N2H4 adsorbed on the clean m-HfO2(-111) surface, undissociated, 0.76 molecules/nm² / r²SCAN+rVV10 / shortest bond length between an N atom of the adsorbate and an Hf atom of the surface: 2.44 angstrom / closest H···O hydrogen-bonding contact, adsorbate N-H as donor: 1.88 angstrom / largest adsorption-induced change in N-H bond length: 0.030 angstrom / largest adsorption-induced change in N-N bond length: 0.022 angstrom